According to HSE06 hybrid DFT, MgMoN2 (P63/mmc) (+1.5% shear strain between [11-20] and [0001]) has an average nearest-neighbor distance of 2.103 angstrom, a shortest Mo–neighbor distance in the first coordination shell of 2.096 angstrom and a longest Mo–X distance (X = first-shell neighbor) of 2.109 angstrom.

At the DFT (PBEsol) level, lanthanum fluoride (LaF3) (P6_3/mmc) (+2% uniaxial strain along [0001], other dimensions held) shows an average nearest-neighbor distance of 2.415 angstrom, a shortest F–neighbor distance in the first coordination shell of 2.381 angstrom and a longest F–X distance (X = first-shell neighbor) of 2.695 angstrom.

According to r2SCAN meta-GGA, CdTa2Mo (P4/mmm) (on the lattice of CdZr2Mo) has an average nearest-neighbor distance of 2.911 angstrom and a mean distance between the tantalum site and the 9 closest atoms of 2.978 angstrom.

At the r2SCAN meta-GGA level, intermetallic Ag2PdSn (P2_1/m) (+4.5% shear strain between [010] and [100]) shows an average nearest-neighbor distance of 2.799 angstrom, a shortest Pd–neighbor distance in the first coordination shell of 2.748 angstrom and a longest Pd–X distance (X = first-shell neighbor) of 3.086 angstrom.

According to DFT (PBEsol), intermetallic Mn5In (Cmmm) (+2% uniaxial strain along [010], other dimensions held) has an average nearest-neighbor distance of 2.425 angstrom, a shortest Mn–neighbor distance in the first coordination shell of 2.283 angstrom and a longest Mn–X distance (X = first-shell neighbor) of 2.731 angstrom.

At the DFT (PBEsol) level, intermetallic FePdCu2 (I-4m2) (spins 120° spiral) shows an average nearest-neighbor distance of 2.585 angstrom.

At the r2SCAN meta-GGA level, barium zirconium arsenide (BaZrAs2) (P6_3/mmc) (+1% biaxial strain in the (10-10) plane, other dimensions held) shows an average nearest-neighbor distance of 2.913 angstrom, a shortest As–neighbor distance in the first coordination shell of 2.795 angstrom and a longest As–X distance (X = first-shell neighbor) of 2.804 angstrom.

According to HSE06 hybrid DFT, AsNb9O25 (P4/n) (+3% uniaxial strain along [110], other dimensions held) has an average nearest-neighbor distance of 1.823 angstrom, a shortest Nb–neighbor distance in the first coordination shell of 1.759 angstrom and a longest Nb–X distance (X = first-shell neighbor) of 2.453 angstrom.

According to DFT (PBEsol), Li5PTe (P4/mmm) (on the lattice of Li5PSe) has an average nearest-neighbor distance of 2.549 angstrom and a mean distance between the tellurium site and the 8 closest atoms of 2.596 angstrom.

According to r2SCAN meta-GGA, intermetallic AuSnBi (P-43m) (on the lattice of AgSnBi) has an average nearest-neighbor distance of 2.922 angstrom and a mean distance between the gold site and the 8 closest atoms of 2.993 angstrom.

At the DFT (PBEsol) level, intermetallic CoAgNi5 (R3m) (on the lattice of CoAgCu5) shows an average nearest-neighbor distance of 2.491 angstrom and a mean distance between the nickel site and the 12 closest atoms of 2.564 angstrom.

According to r2SCAN meta-GGA, Ba2CoAuN (P4/mmm) (+1% biaxial strain in the (001) plane, other dimensions held) has an average nearest-neighbor distance of 2.548 angstrom, a shortest N–neighbor distance in the first coordination shell of 1.769 angstrom and a longest N–X distance (X = first-shell neighbor) of 1.769 angstrom.